DFT results

We ran PBE0-D3(BJ)/SMD//B3LYP-D4 on the aqueous cleavage of the Si-O bond of SiH-O at a corner of the cage Si4O6, whose other corners bear H (a cluster model of hydrogen silsesquioxane) by water (helped by H3PO4) (plus 3 explicit H2O, etchant conc. 1 M, proceeding associatively) (remark: this method missed its lab check) and found that its second-intermediate free energy referenced to the free reactants (adduct, 25 °C) is 38.3 kJ/mol.